Computed values

With r2SCAN+rVV10, we obtain for a neutral Sc antisite on the Al site (6-fold site) in Sc3CoAl5 [Amm2] (36-atom cell, from the pure elements) a ΔEf of 0.95 eV.

Calculations on a neutral Zn antisite on the Ir site (next to 4 Ir, 6 Ti and 2 Zn) in Ti5Ir6Zn [C2/m] (24-atom cell, from the pure elements) with r2SCAN+D3(BJ) yield a ΔEf of 1.45 eV.

Calculations on a neutral Cl vacancy in Sr2CuO2Cl2 (strontium copper oxychloride) [I4/mmm] (35-atom cell, from the pure elements) with MACE-MPA-0 (machine-learned potential) yield a ΔEf of 2.78 eV.

Calculations on a neutral O vacancy (site 5 of 5) in PbGe4O9 (lead tetragermanate) [C2] (28-atom cell, from the pure elements) with optB88-vdW (remark: doubtful: it includes the strain energy of another functional's geometry) yield a ΔEf of 3.14 eV.

Calculations on a neutral Ge vacancy (site 2 of 2) in Si3CGe2 [P3m1] (24-atom cell, from the pure elements) with PET-MAD-S 1.6 (machine-learned potential) yield a ΔEf of 2.39 eV.

With r2SCAN, we obtain for a neutral Cu vacancy in ScNi4Cu [F-43m] (24-atom cell, from the pure elements) a ΔEf of 1.42 eV.

Calculations on a neutral Pd antisite on the Nb site in TiNbPdZn [P4mm] (32-atom cell, from the pure elements) with HSE06 (remark: doubtful: it includes the strain energy of another functional's geometry) yield a ΔEf of -0.60 eV.

With LDA, we obtain for neutral interstitial Ba in Na16Ba6N [Im-3m] (46-atom cell, from the pure elements) (remark: doubtful: it includes the strain energy of another functional's geometry) a ΔEf of 0.27 eV.

With PET-OMat-S (machine-learned potential), we obtain for a neutral Mn-on-Rh antisite (8-fold site) in Mg2MnRh3 [P4/mmm] (24-atom cell, from the pure elements) a ΔEf of 1.09 eV.

Calculations on a neutral H interstitial in La2Cr2C3 [C2/m] (28-atom cell, from the pure elements) with PET-MAD-S 1.6 (machine-learned potential) yield a ΔEf of -0.55 eV.

Calculations on neutral interstitial Te in Ge8SSe6Te [P1] (32-atom cell, from the pure elements) with PET-OMat-S (machine-learned potential) yield a ΔEf of 1.86 eV.

Calculations on a neutral Pt antisite on the Ca site in CaPt3P [Pm] (30-atom cell, from the pure elements) with HSE06 (remark: doubtful: it includes the strain energy of another functional's geometry) yield a ΔEf of 3.14 eV.

With PBEsol, we obtain for a neutral Se vacancy (4-fold site) in ScZr4Se8 [R-3m] (26-atom cell, from the pure elements) a ΔEf of 3.73 eV.

With r2SCAN, we obtain for a neutral O vacancy in AgNO3 (silver(I) nitrate) [R-3c] (30-atom cell, from the pure elements) a ΔEf of 1.17 eV.

Calculations on a neutral Rh vacancy in Ta2Nb5Rh [I4/mmm] (32-atom cell, from the pure elements) with PBEsol yield a ΔEf of 4.24 eV.

With PBEsol, we obtain for a neutral Ag vacancy (site 1 of 2) in PdAg2 [Pnma] (36-atom cell, Pd-rich) a ΔEf of 1.18 eV.

Calculations on neutral interstitial Hf in Hf5Sb3 [Fmmm] (32-atom cell, Hf-rich) with HSE06 (remark: doubtful: it includes the strain energy of another functional's geometry) yield a ΔEf of 5.30 eV.

With PET-OMat-S (machine-learned potential), we obtain for a neutral In vacancy (site 2 of 5) in In5N2P3 [Cm] (30-atom cell, from the pure elements) a ΔEf of 2.02 eV.

With HSE06, we obtain for a neutral B interstitial in MgYSc2Cu4 [R-3m] (32-atom cell, from the pure elements) (remark: doubtful: it includes the strain energy of another functional's geometry) a ΔEf of 0.96 eV.

With r2SCAN+D3(BJ)-ATM, we obtain for a neutral Se vacancy (site 1 of 2) in HgZn2SeTe2 [P1] (24-atom cell, from the pure elements) a ΔEf of 2.08 eV.

With r2SCAN, we obtain for a neutral Ag vacancy (next to 8 Ag and 4 Au) in AuAg2 [I41/amd] (24-atom cell, Ag-rich) a ΔEf of 0.81 eV.

Calculations on a neutral O interstitial in SrPbSe2 [R-3m] (28-atom cell, from the pure elements) with LDA (remark: doubtful: it includes the strain energy of another functional's geometry) yield a ΔEf of -1.55 eV.

Calculations on a neutral Sc vacancy in ScInN2 [P-4m2] (32-atom cell, from the pure elements) with SevenNet-0 (machine-learned potential) yield a ΔEf of 9.49 eV.

With MACE-MPA-0 (machine-learned potential), we obtain for a neutral Cu vacancy (site 1 of 5) in Co2NiCu5 [Pmm2] (32-atom cell, from the pure elements) a ΔEf of 1.05 eV.